When monoclinic Li₂ZrO₃ is calculated with DFT (r2SCAN), the compression modulus is 110 GPa. When trigonal Ba₂Zr₆N₉ (space group P3̄1m, trigonal) is calculated with DFT (PBEsol), the volume per atom is 14.7 Å³ per atom.